With PBEsol, we obtain for ordered Si0.5Ge0.5 in Imm2 (+0.8% uniaxial strain along [100]) (remark: doubtful: the gap is so narrow that the bands may be inverted) a hole effective mass m_h* harmonically averaged over directions of 0.153 mₑ.

Calculations on Ga5AlN6 in P31m (+1.5% biaxial strain in the (0001) plane, other dimensions held) with PBE yield a theoretical electronic band gap of 1.88 eV.

With GW (G₀W₀@PBE), we obtain for PbSn3O4 in Cm a theoretical electronic band gap of 1.67 eV.

Calculations on BiS2 in C2/m with SCAN yield a CBM effective mass of 0.36 mₑ.